Crystal, Space group, System, Functional, Remark, Result
NbMo3, P4/mmm, "Sn substituting for Nb, 1 in 8", DFT-PBEsol, -, density of states N(E) averaged over approximately EF ± 0.4 eV 0.621 states/eV per atom
tetragonal Co-Ni-In compound Co4NiIn5, No. 123, "(110) facet, 6.5 Å film", DFT-PBEsol, -, density of states N(E) averaged over approximately EF ± 0.2 eV 1.025 states/eV per atom; spin polarization near the Fermi level -39.72 %; maximum local spin moment 0.613 μ_B
U2Co3Ge, P63/mmc, -, WC, -, density of states N(E) averaged over approximately EF ± 0.4 eV 1.655 states/eV per atom; maximum local spin moment 0.000 μ_B
AlB2-type ScB2, -, "substitutional strontium on the scandium site (Sr_Sc), 25% Sr", r²SCAN+SOC, -, density of states N(E) averaged over approximately EF ± 0.4 eV 0.305 states/eV per atom
Sc5Si2Te, Fmmm, "Se substituting for Te, 1 in 4", DFT-r2SCAN, -, a-axis lattice constant 10.08 Å; cell length b 10.08 Å; unit-cell edge length c 12.87 Å; average distance from the dopant site to its 10 nearest neighbors 3.025 Å; relative change in volume per atom -1.415 %
triclinic Cl3 N3 Ti1, No. 2, "substitutional sulfur on the chlorine site (S_Cl) (site 2 of 3), 1 in 12", r²SCAN+D3(BJ), -, total spin moment per cell 1 μ_B; maximum local spin moment 0.603 μ_B
orthorhombic CuGeO3, No. 51, "substitutional phosphorus on the germanium site (P_Ge), 1 in 6", rVV10, not the ground state, total spin moment per cell 5 μ_B; maximum local spin moment 0.594 μ_B
triclinic Co-Ni-Pt-Cu compound Co2Ni3Pt5Cu6, No. 1, -, DFT-HSE06, doubtful: it includes the strain energy of another functional's geometry, mixing enthalpy with respect to Cm CoNi4Cu3 and Cm CoPt4Cu3 -71.23 meV/atom